Calculated properties

Task: estimate the HSE06 hybrid DFT result for K2GeTeS2 (C2/m).
Answer: calculated band gap 2.17 eV

Q: What does HSE06 hybrid DFT give for copper silicofluoride (P-1)?
A: The max. abs. magnetic moment per Cu atom (within atomic spheres) is 0.86 Bohr magnetons.

Q: What does r2SCAN meta-GGA give for MgPt5Zn2 (I4/mmm)?
A: The Drude plasma frequency is 3.51 eV, the rms Fermi velocity ⟨v_F²⟩^(1/2) is 3.91 ×10⁵ m/s, the bulk resistivity × electron mean free path is 18.9 ×10⁻¹⁶ Ω m², the min. plasma freq. is 3.13 eV, the Drude plasma energy (maximum over directions) is 3.69 eV and the ρ0λ along the best axis is 16.3 ×10⁻¹⁶ Ω m².

Task: estimate the r2SCAN meta-GGA result for SrPdCu (P-6m2).
Answer: Re εr at 633 nm wavelength 2.7 and imaginary part of the dielectric constant at a wavelength of 633 nm 13